{"formula": "Zr2Pt3NiSi4", "sg": "No. 115", "case": "Va_Ni[0], pure-element reservoirs, 40-atom supercell", "xc": "WC", "remark": "doubtful: it includes the strain energy of another functional's geometry", "defect formation energy [eV]": 1.71}
{"formula": "InAlAsSb(100) slab", "sg": "No. 59", "case": "22.5 Å slab", "xc": "DFT-r2SCAN", "work function [eV]": 4.21}